First-principles data

r2SCAN + spin-orbit coupling gives tetragonal Th2N2Po (#139) a valence spin splitting of 0.00 meV, a valence spin splitting coefficient α of 0.00 eV Å, a conduction spin splitting of 0.00 meV and a conduction spin splitting coefficient α of 0.00 eV Å. r²SCAN predicts that trigonal FePt2O6 (#162) has a mean Bader basin volume (Fe) of 8.1 Å³, a mean Bader basin volume (Pt) of 11.8 Å³ and a mean Bader basin volume (O) of 10.7 Å³.